Computed values

Task: estimate the r2SCAN+rVV10 result for monoclinic TiCu3P2 (P21/c).
Answer: density ρ 6.07 g/cm^3, energy above the convex hull of competing phases 38 meV atom⁻¹, atomisation energy per atom 4.54 eV atom⁻¹ and density of states at the Fermi level 0.22 per eV per atom

Task: estimate the r2SCAN result for Zr3RuO (Cmcm).
Answer: density ρ 7.73 g/cm^3, energy above the convex hull of competing phases 50 meV atom⁻¹, atomisation energy per atom 6.67 eV atom⁻¹ and density of states at the Fermi level 0.49 per eV per atom

Task: estimate the r2SCAN+U+rVV10 result for orthorhombic copper germanate (Pmma).
Answer: density ρ 5.26 g/cm^3 and energy above the convex hull of competing phases 43 meV atom⁻¹
Experimentally, it has a density of 5.11 g/cm³.

Task: estimate the r2SCAN result for coesite (silica) (C2/c).
Answer: density ρ 2.90 g/cm^3, energy above the convex hull of competing phases 14 meV atom⁻¹ and atomisation energy per atom 6.46 eV atom⁻¹
Measurements on it find a density of 2270 kg/m³ (α tridymite) and a cohesive energy of 1853.9 kJ/mol, or 6.4049 eV per atom (coesite, 298 K, enthalpy of atomisation from thermochemical data).

Task: estimate the r2SCAN result for orthorhombic lithium superoxide (Fdd2) (spin-paired calculation).
Answer: density ρ 2.52 g/cm^3 and atomisation energy per atom 3.36 eV atom⁻¹

Task: estimate the r2SCAN result for triclinic Cu3SiO3 (P1).
Answer: density ρ 5.15 g/cm^3, energy above the convex hull of competing phases 84 meV atom⁻¹, atomisation energy per atom 4.98 eV atom⁻¹ and density of states at the Fermi level 0.11 per eV per atom

Task: estimate the r2SCAN result for monoclinic PrZn3WN5 (P21).
Answer: density ρ 7.24 g/cm^3 and energy above the convex hull of competing phases 44 meV atom⁻¹

Task: estimate the r2SCAN+rVV10 result for orthorhombic GaGeSb (Pmma).
Answer: density ρ 5.46 g/cm^3, energy above the convex hull of competing phases 103 meV atom⁻¹, atomisation energy per atom 3.33 eV atom⁻¹ and density of states at the Fermi level 0.12 per eV per atom

Task: estimate the r2SCAN result for triclinic Cu2PtRuO5 (P-1).
Answer: density ρ 8.28 g/cm^3, energy above the convex hull of competing phases 40 meV atom⁻¹, atomisation energy per atom 4.60 eV atom⁻¹ and density of states at the Fermi level 0.11 per eV per atom

Q: What does r2SCAN+rVV10 give for tetragonal strontium telluride (P4/nmm)?
A: The density ρ is 5.27 g/cm^3, the energy above the convex hull of competing phases is 244 meV atom⁻¹ and the atomisation energy per atom is 4.02 eV atom⁻¹.
As measured, SrTe (Fm-3m) has a cohesive energy of 165 kcal/mol, or 3.58 eV per atom. As measured, SrTe (rock-salt, Fm-3m) has a density of 4.83 g/cm³.

Task: estimate the r2SCAN result for PaPt3 (Pm-3m).
Answer: density ρ 18.68 g/cm^3, energy above the convex hull of competing phases 172 meV atom⁻¹, atomisation energy per atom 6.77 eV atom⁻¹ and density of states at the Fermi level 0.88 per eV per atom

Q: What does r2SCAN give for monoclinic Cu2RuO5 (C2/c)?
A: The density ρ is 6.21 g/cm^3, the energy above the convex hull of competing phases is 76 meV atom⁻¹, the atomisation energy per atom is 4.32 eV atom⁻¹ and the density of states at the Fermi level is 0.40 per eV per atom.

Task: estimate the HSE06+D3 result for tetragonal FeIn2Se3S (P41).
Answer: density ρ 5.67 g/cm^3

Q: What does r2SCAN+rVV10 give for monoclinic InVTe3 (C2/c)?
A: The density ρ is 6.07 g/cm^3, the energy above the convex hull of competing phases is 136 meV atom⁻¹, the atomisation energy per atom is 3.39 eV atom⁻¹ and the density of states at the Fermi level is 0.14 per eV per atom.

Q: What does r2SCAN+U give for rhombohedral CrRhO3 (R3c)?
A: The density ρ is 6.63 g/cm^3.

Q: What does r2SCAN give for tetragonal Ni5N (I4/m)?
A: The density ρ is 8.54 g/cm^3, the energy above the convex hull of competing phases is 73 meV atom⁻¹, the atomisation energy per atom is 4.61 eV atom⁻¹ and the density of states at the Fermi level is 0.95 per eV per atom.

Q: What does r2SCAN give for orthorhombic Cu2PdSi (Pmmn) (spin-paired calculation)?
A: The density ρ is 8.66 g/cm^3, the atomisation energy per atom is 4.39 eV atom⁻¹ and the density of states at the Fermi level is 0.267 per eV per atom.

Q: What does r2SCAN give for CrGe3 (Pmma)?
A: The density ρ is 6.71 g/cm^3, the energy above the convex hull of competing phases is 80 meV atom⁻¹, the atomisation energy per atom is 3.71 eV atom⁻¹ and the density of states at the Fermi level is 0.19 per eV per atom.

Task: estimate the r2SCAN result for trigonal CrRhSn2 (P-3m1).
Answer: density ρ 8.42 g/cm^3, energy above the convex hull of competing phases 41 meV atom⁻¹, atomisation energy per atom 4.13 eV atom⁻¹ and density of states at the Fermi level 0.34 per eV per atom

Q: What does r2SCAN+rVV10 give for ScC3Bi4 (P3m1)?
A: The density ρ is 8.14 g/cm^3, the energy above the convex hull of competing phases is 104 meV atom⁻¹ and the density of states at the Fermi level is 0.31 per eV per atom.

Task: estimate the r2SCAN result for monoclinic Cu3SiO5 (C2).
Answer: density ρ 4.72 g/cm^3, energy above the convex hull of competing phases 32 meV atom⁻¹ and atomisation energy per atom 4.88 eV atom⁻¹

Task: estimate the r2SCAN+rVV10 result for monoclinic Bi2IrO7 (Pc).
Answer: density ρ 9.56 g/cm^3, energy above the convex hull of competing phases 119 meV atom⁻¹ and atomisation energy per atom 4.17 eV atom⁻¹

Task: estimate the r2SCAN+rVV10 result for monoclinic BaYAuSe3 (P21/m).
Answer: density ρ 6.70 g/cm^3, energy above the convex hull of competing phases 32 meV atom⁻¹ and atomisation energy per atom 4.82 eV atom⁻¹

Q: What does r2SCAN give for FeHf2ZrN5 (P63/mmc)?
A: The density ρ is 8.67 g/cm^3, the energy above the convex hull of competing phases is 202 meV atom⁻¹, the atomisation energy per atom is 6.50 eV atom⁻¹ and the density of states at the Fermi level is 0.21 per eV per atom.